Simulation summary

the aqueous cleavage of the Si-O bond of SiF-O at a corner of the cage Si4O6, whose other corners bear H (a cluster model of SiO2) by water (helped by H3PO4), 3 further explicit waters, etchant at 1 mol/L, associative path / ωB97M-V/SMD//B3LYP-D4 (remark: this method missed its lab check) / maximum Gibbs energy rise from the reactants or any minimum to a later transition state at 25 °C 40.5 kJ/mol / log10 of the Eyring rate constant per bond (s⁻¹) at 25 °C and 1 M etchant 5.7 / log k$_2$ (Eyring, per bond, k$_2$ in M⁻¹ s⁻¹, 25 °C, infinite dilution) 5.7
reaction Ni(dmap)2* → Ni(CH3N(CH3)CH2C(CH3)O)(dmap)* + H* on Ni/Si-terminated NiSi(111) precovered with 2.6 Si per nm², 1.54 nm² cell, dmap: 1-dimethylamino-2-propoxide / rev-vdW-DF2 (remark: this method missed its lab check on clean surfaces' barriers; the barrier may be too high, as the path starts above the reactants' lowest state; the clean surface was searched harder than the layer; it binds differently on the clean surface) / ΔE$_a$,app (covered − clean), with gas-phase reference states 2.04 eV
the aqueous conversion of [Cd(CH2N5)(OH)(H2O)4] (distorted octahedral, singlet, ligand bound by 1 ring N) to [Cd(CH2N5)(OH)(H2O)3] (trigonal bipyramidal, singlet, ligand bound by 1 ring N), balanced by liquid water; ligand, in any protonation state: 5-aminotetrazolate / ωB97M-V/SMD//B3LYP-D4 with no outer waters (remark: not checked against measurements) / standard Gibbs free energy change at 25 °C -0.9 kJ/mol
SrO-terminated tetragonal SrTiO$_3$(001), initially clean, with 7.4 HCl nm⁻² adsorbed, 1.21 nm^2 surface supercell / r2SCAN+rVV10 (remark: a rebuilt layer, which a real surface needn't reach) / pre-modification mean Bader charge of surface Sr that becomes bonded to 2 added Cl 1.61 e / ⟨q$_{Bader}$⟩ after modification, surface Sr coordinated by 2 added Cl 1.63 e / mean Sr–O back-bond length before modification, for back bonds that stay intact, surface Sr bonded to 2 of the added Cl 2.668 angstrom / mean Sr–O back-bond length after modification, intact back bonds of surface Sr bonded to 2 added Cl 2.663 angstrom
amorphous indium gallium zinc oxide with an atomic ratio of In:Ga:Zn = 2:1:2, O atom (bonded to 2 Ga and 1 Zn; 3.81 Å from the defect) at an O vacancy holding one H (charge +1; as H on metal; the missing O was bonded to 2 In and 1 Zn; nearest metals In at 2.1 Å, Zn at 2.5 Å, Zn at 2.6 Å, In at 2.7 Å and Zn at 3.2 Å) / r2SCAN (remark: not checked against measurements; a learned potential made the glass; without the cell's charged background, about 0.2 eV higher per unit of positive charge; with the core hole its sign may differ) / initial-state O 1s core-level binding energy shift relative to the O average in the defect-free film 0.28 eV / ΔE$_B$(O 1s, initial state) with respect to the same site in the defect-free cell 0.00 eV
amorphous indium zinc oxide with an atomic In:Zn ratio of 5:1, In atom (bonded to 5 O; 3.48 Å from the defect) at an O vacancy (charge 0; the missing O was bonded to 3 In; nearest metals In at 1.7 Å, In at 1.8 Å, In at 2.1 Å, In at 3.5 Å and In at 3.8 Å) / HSE06 on r2SCAN geometries (remark: such values missed their lab check, which had only other elements; a learned potential made the glass; it may ionize in a larger cell) / quadrupole coupling constant C_Q of ¹¹⁵In -448 MHz
amorphous gallium zinc oxide with an atomic Ga:Zn ratio of 5:1, Ga atom (neighbours O at 1.79, 1.81, 1.84 and 1.88 Å; nearest metal Ga at 2.71 Å), quenched structure 8, no defects / r2SCAN ΔSCF (remark: not checked against measurements; a learned potential made the glass) / Ga 2p core-level binding energy shift relative to the Ga average in the defect-free film -0.38 eV
ZrC (Fm$\bar{3}$m, #225), vacancy-mediated migration of Mg, Zr-site substitutional–vacancy pair, vacancy also on the Zr site / PBEsol on r2SCAN geometries (remark: not checked against measurements; a lower path may be missing; activation energies built on it missed their lab check) / E$_m$ (3D) 6.42 eV / highest saddle-point energy for solute jumps, relative to the most stable solute–vacancy pair 4.08 eV
Al(CH$_3$)$_2$(a) → Al(CH$_3$)(a) + CH$_3$(a) on the cobalt (0001) surface / RPBE//rev-vdW-DF2 (remark: this method puts whole depositions too far uphill) / reaction energy for separately adsorbed reactants and products -0.38 eV
2-electron reduction of aqueous [Sn(HPO$_4$)(OH)$_3$(H$_2$O)$_2$]⁻ to [Sn(HPO$_4$)(OH)(H$_2$O)]⁻ with uptake of 2 H⁺ and loss of 3 H$_2$O, ligand, in any protonation state: phosphate / r2SCAN-D4/SMD//B3LYP-D4 with 12 explicit outer waters (remark: the method's mean absolute error on like measurements is 0.30 V) / standard reduction potential on the SHE scale 0.00 V
amorphous Ga-Zn oxide (Ga:Zn = 2:1), Ga atom (bonded to 5 O; 3.35 Å from the defect) at interstitial H (charge -1; as H on metal; nearest metals Ga at 1.6 Å, Zn at 1.8 Å, Ga at 3.0 Å, Ga at 3.1 Å and Ga at 3.2 Å) / HSE06 on r2SCAN geometries (remark: such values missed their lab check; a learned potential made the glass; usually not the lowest form at this charge; includes a lasting rearrangement of the glass) / ⁷¹Ga quadrupolar coupling constant C_Q -9.2 MHz
niobium-doped c-SrTiO$_3$ (Pm-3m) (Nb on 6.25% of Ti sites, 1.0×10²¹ Nb atoms per cm³), neutral dopants in a periodic supercell, undoped r2SCAN lattice parameters, without SOC / LAK on r2SCAN geometries (remark: not checked against measurements; forms that distort the whole host were lower) / band velocity renormalization v/v$_{undoped}$ at the Fermi surface (corrected for Brillouin-zone folding) 1.03 / Fermi-surface spectral weight of the unfolded band 96 % / Nb character of the band at the Fermi surface 5.3 % / percentage contribution of the replaced atom to the undoped band at the Fermi level 6.1 %
missing oxygen atom in an amorphous InGaZnO$_4$ network quenched at 270 K/ps, 168-atom supercell, sample 6 / r2SCAN + transition-state theory (remark: a learned potential made the glass; not checked against measurements) / base-10 logarithm of the diffusivity prefactor D$_0$ in cm²/s in the +2 charge state, 100–400 °C -0.6
reaction Al(CH3CH(CH2)CH3)(acac)* → Al(acac)* + CH3CH(CH2)CH3* on Al/Cu-terminated θ-CuAl2(101), acac: acetylacetonate / RPBE//rev-vdW-DF2 / barrier height from the adsorbed reactant to the transition state 1.12 eV
amorphous indium gallium zinc oxide with an atomic ratio of In:Ga:Zn = 3:1:1, In atom (bonded to 6 O at 2.08 to 2.61 Å), quenched structure 7, no defects / r2SCAN (remark: such values missed their lab check, which had only other elements; a learned potential made the glass) / quadrupole coupling constant C_Q of ¹¹⁵In 279 MHz / η$_Q$ 0.88
Al(CH$_3$)ClI* dissociating to Al(CH$_3$)I* + Cl* on Al/Cu-terminated η2-CuAl(001) (b < c < a) / rev-vdW-DF2 / d$_{TS}$(Al-Cl), breaking bond 2.94 angstrom / ν‡ (magnitude of the imaginary frequency, fixed slab) 64 cm⁻¹ / net atomic Bader charges summed over the adsorbate in the transition state -0.54 e / ZPVE correction to the forward barrier height -0.02 eV
wurtzite ZnO with Sn on 4.17% of the cation sites and compensating vacancies on 4.17% of the cation sites, stress-free, one quasi-random Zn44Sn2O48 cell, lowest unconstrained path found for polarization reversal in 48 formula units / HSE06 on r2SCAN+rVV10 geometries / calculated band gap (at the transition state) 2.22 eV
bare Ta(110), ordered monolayer of the amine C4H11N (R-NH2 → RNH2*, R = butyl), 5.21 molecules per nm², 2 per cell / r2SCAN+rVV10 on rev-vdW-DF2 geometries (remark: this kind of calculation missed its lab check; such changes were mostly too negative) / work function change upon coating -3.18 eV
amorphous Ga-Zn oxide (Ga:Zn = 1:1), Zn atom (bonded to 4 O; 2.92 Å from the defect) at an O vacancy holding two H (charge 0; as two H on metals; the missing O was bonded to 2 Ga and 1 Zn; nearest metals Ga at 1.8 Å, Zn at 2.0 Å, Zn at 3.0 Å, Zn at 3.1 Å and Ga at 3.2 Å) / HSE06 on r2SCAN geometries (remark: such values missed their lab check; a learned potential made the glass; includes a lasting rearrangement of the glass) / ⁶⁷Zn C_Q -19.5 MHz
($\bar{1}$11) face of monoclinic-phase HfO$_2$ hydroxylated to 2.3 terminal and 2.3 bridging OH nm⁻² with 2.3 coadsorbed H$_2$O nm⁻², F atom (in C4F5; bonded to C; F-C 1.31 Å; one of 2 alike) of reacted hexafluorobutadiene (split into F (on Hf) and C4F5 (on O)), 0.76 nm⁻² coverage / HSE06 ΔSCF on r2SCAN+rVV10 geometries (remark: its lab check passed, but had no case like this; other products may be lower) / F 1s binding energy (referenced to the vacuum level of the adsorbate-free surface, calibrated to one measured line) 693.06 eV
amorphous indium zinc oxide with an atomic In:Zn ratio of 1:3, Zn atom (bonded to 4 O; 2.70 Å from the defect) at interstitial H (charge -1; as a hydroxyl; nearest metals Zn at 2.4 Å, Zn at 2.7 Å, Zn at 2.7 Å, In at 2.8 Å and In at 2.9 Å) / LAK on r2SCAN geometries (remark: such values missed their lab check; a learned potential made the glass; it may ionize in a larger cell; metals trap two of the electrons, and in HSE06 such forms are almost never as stable as charge +1; includes a lasting rearrangement of the glass) / ⁶⁷Zn C_Q -12.4 MHz
bare rutile GeO2(110), etch step HF(g) → F (on 1 Ge) + H (on 1 O) (HF splitting its H-F bond, starting over Ge and O), 1.07 nm² cell / r2SCAN+rVV10 (remark: sensitive to the slab's thickness) / ZPE correction to the reaction energy (separated reactants → product) 0.13 eV
adlayer of acac on the Al/Ru-terminated RuAl(110) surface, 1.77 nm² cell, acac: acetylacetonate / r2SCAN+rVV10//rev-vdW-DF2 (remark: not checked against measurements; a forced packing, past saturation; the slab's lower magnetic state isn't used) / mean formation energy per adsorbate at 3.9 per nm², referenced to CH$_4$(g), H$_2$O(g) and H$_2$(g) 4.97 eV
reaction IrCp(CO)2* → Ir(cyclo[CCHCHCHCH])(CO)2* + H* on Ir(111) precovered with 1.9 (Cp) per nm², cell cross-section 1.61 nm^2 / rev-vdW-DF2 (remark: this method missed its lab check on clean surfaces' barriers; an adsorbate's ring lies on the surface, and has nearly left its metal; the layer has a lower arrangement that the search missed) / barrier height from the adsorbed reactant to the transition state 0.58 eV